Simulation summary

Formula	Space group	Case	Method	Remark	Δρ⊥/ρ0 (orbital, averaged over three axes, Bλ = 100 T·nm) [%]	Δρ⊥/ρ0 (orbital, averaged over three axes, Bλ = 1000 T·nm) [%]	Orbital Δρ/ρ (B ∥ I, three-axis average, Bℓ = 100 T nm) [%]	Orbital Δρ/ρ (B ∥ I, three-axis average, Bℓ = 1000 T nm) [%]
YPtGe2	Immm	r2SCAN structure, axes a < b < c	r2SCAN + Boltzmann transport with a constant mean free path	not checked against measurements	3.1	69	1.5	25